First-principles data

BaCa4O5 in C2/m by r2SCAN+D4 (remark: doubtful) → electron effective mass 0.56 m_e
trigonal SnSi3O8 in P3, no. 143 by MACE-MPA-0+D3(BJ) (machine-learned potential) → volume 17 Å³/atom
NiPtSb2 in P-3m1 by DFT (PBEsol) → volume 19 Å³/atom
cubic Hf2RuCu in Fm-3m, no. 225 by DFT (PBEsol) → bulk modulus 174 GPa
rhombohedral Cd2Hg3Se5 in R3m, no. 160 by MACE-MPA-0 (machine-learned potential) (remark: without LO-TO splitting) → highest zone-center phonon 172 cm-1
Co2GaGe in Fm-3m by MACE-MPA-0 (machine-learned potential) → volume 12 Å³/atom
monoclinic In3AlSb4 in Pm, no. 6 by r2SCAN meta-GGA → density 5.297 g/cm³, mean distance to the nearest neighbour 2.756 Å, lattice constant a 7.496 Å, lattice constant b 4.555 Å, lattice constant c 7.882 Å, β of the conventional cell 90.01 °
wolframite-type indium vanadate in P2/c, no. 13, pressure: 3 GPa by DFT (PBEsol) → static dielectric constant 34
rhombohedral Mg2Cd3S5 in R-3m, no. 166, biaxially strained by -1% in the (10-10) plane by WC → calculated smallest direct gap 1.265 eV
tetragonal Cs2TlVSe4 in I-42m, no. 121, -2.25% [110] uniaxial strain, lateral dimensions fixed by r2SCAN meta-GGA → lowest optical phonon at the zone centre (negative if imaginary) 31.69 cm⁻¹
monoclinic TaAl in P21/m, no. 11 by DFT-LDA → density of states within about 0.2 eV of the Fermi level 0.478 states/eV per atom, mean Fermi velocity 4.346 10⁵ m/s
L12 Pt3Pd, in the Pt3Ag lattice by PET-OMat-S (machine-learned potential) → lowest optical phonon at the zone centre (negative if imaginary) 104.2 cm⁻¹
trigonal CoAg3C6N6 in P-31m, no. 162 by MGGAC → calculated band gap 3.5 eV
rhombohedral KSmSe2 in R-3m, no. 166, pressure: 1.5 GPa by WC → magnetic moment 1.2 μB/atom
TiCu3 in Pm-3m by BEEF-vdW → lowest optical phonon at the zone centre (negative if imaginary) 125.0 cm⁻¹
L12 Mn3Pt, under uniaxial strain of +1.2% in the [110] direction by LAK → density of states within about 0.2 eV of the Fermi level 0.478 states/eV per atom, mean Fermi velocity 4.830 10⁵ m/s, spin polarisation near the Fermi level -36.61 %, largest spin moment on one atom 3.964 μB [observed: unstrained Mn3Pt (cubic, Pm-3m): ordered moment 3 μB (for Mn, 77 K)]
CaIn2S3O in Cm by HSE06 hybrid DFT → formation energy -1.3 eV/atom
hexagonal thallium cobalt trichloride (TlCoCl3) in P63/mmc, no. 194, biaxially strained by -1.6% in the (10-10) plane by r2SCAN meta-GGA → magnetic moment 0.6 μB/atom
9R copper by DFT (PBEsol) (remark: doubtful: the k-mesh, or the interpolation on it, may be too coarse) → thermal expansion coefficient across the c axis at 300 K 13.79 10⁻⁶/K, thermal expansion coefficient along the c axis at 300 K 14.85 10⁻⁶/K [observed: Cu (Fm-3m): linear thermal expansion coefficient 17 10⁻⁶/K (mean value); Cu (fcc, Fm-3m): linear thermal expansion coefficient 16.5 10⁻⁶/K (293 K)]
zinc blende SiGe, pressure: 6 GPa by r2SCAN meta-GGA → Poisson's ratio (Hill average) 0.244, longitudinal speed of sound in a polycrystal 6.921 km/s, transverse speed of sound in a polycrystal 4.027 km/s, elastic Debye temperature 489.9 K
tetragonal NiCoS2 in P-4m2, no. 115, under uniaxial strain of +1% in the [100] direction by PBEsol+DMFT → largest lasting moment of a d shell in the paramagnet 0.517 μB, largest instantaneous moment of a d shell 1.616 μB, mass enhancement of the quasiparticles 1.530
tetragonal Sc6Cu4AlIn in I4/mmm, no. 139 by HSE06 hybrid DFT → calculated band gap 0.0 eV
TiVAs in P4/nmm by MACE-MPA-0 (machine-learned potential) (remark: without LO-TO splitting) → highest zone-center phonon 206 cm-1
rhombohedral PbSnSSe in R3m, no. 160, biaxially strained by -3% in the (0001) plane by r2SCAN meta-GGA (remark: doubtful) → volume 26 Å³/atom